DFT results

Calculations on Ra3Si6O12N2 (space group No. 147) with r2SCAN shifted to the HSE06 gap yield a RI (long-wavelength limit) of 1.71, an optical permittivity ε_opt of 2.92, a real part of the complex refractive index at 589 nm of 1.72, a double refraction at long wavelengths of 0.013, a birefringence at a wavelength of 589 nm of 0.013 and a V-number of 69.